First-principles data

## Ge₂Sc₂Te₅ in #164
hybrid DFT (HSE06) results
theoretical electronic band gap: 1.0 eV

## TiTa3Co8 in P3m1, -0.75% uniaxial strain along [0001]
DFT (PBEsol) results
theoretical electronic band gap: 0.0 eV

## SrNbO2Se in P4/mmm, at 15 GPa
revTPSS results
theoretical electronic band gap: 0.0 eV

## SrCaZr₂O₆ in #225
HSE03 results
theoretical electronic band gap: 4.6 eV